r2SCAN+D3(BJ) predicts that C6H11NO2 in P-1 (+1.5% uniaxial strain along [010], other dimensions held) has a mean distance to the nearest neighbour of 1.106 Å, a shortest distance from O to its first shell of neighbours of 1.256 Å and a longest distance from O to its first shell of neighbours of 1.266 Å.
DFT (PBEsol) gives tetragonal Y₆Ir₄AgAu in #139 (using the Y₆Cu₄AgAu cell parameters) a mean distance to the nearest neighbour of 2.967 Å and a mean distance from the Ir site to its 14 nearest neighbours of 3.177 Å.
DFT (PBEsol) gives rhombohedral CuIn₂PtO₆ in #146 (using the CuBi₂PtO₆ cell parameters) a mean distance to the nearest neighbour of 2.083 Å and a mean distance from the In site to its 6 nearest neighbours of 2.252 Å.
DFT (PBEsol) predicts that monoclinic Fe₄B₃ in #15 ([001], [010] shear strain component = +1.5%) has a mean distance to the nearest neighbour of 1.948 Å, a shortest distance from B to its first shell of neighbours of 1.809 Å and a longest distance from B to its first shell of neighbours of 2.355 Å.